Computed values

HSE06 run on interstitial H atom in the vicinity of the a-HfO₂/a-In₃GaZn₂O₈ interface, within amorphous In₃GaZn₂O₈, 3.0 Å off interface 1, attached to 1 O in charge state q = +1, to 1 Hf and 1 Zn in charge state q = -1 (remark: one site in one model; a metastable level; its depth differs with its charge; this method missed its lab check; includes rebonding) finished: vertical level above valence band of amorphous In3GaZn2O8 (charge -1 to 0) = -0.18 eV, relaxation energy after the vertical transition (charge -1 to 0) = 1.30 eV, mass-weighted displacement ΔQ between the charge states (0/-1) = 8.9 amu^½ Å
HSE06 run on missing O atom near the interface of amorphous Al₂O₃ with amorphous In₃GaZn₂O₈, 3-coordinated site (all Al) in amorphous Al₂O₃, 4.2 Å away from interface 1 (remark: one site in one model; one charge is only metastable; this method missed its lab check; includes rebonding) finished: vertical level above valence band of amorphous In3GaZn2O8 (charge 0 to +1) = 1.74 eV, relaxation energy after the vertical transition (charge 0 to +1) = 1.94 eV, mass-weighted displacement ΔQ between the charge states (+1/0) = 7.9 amu^½ Å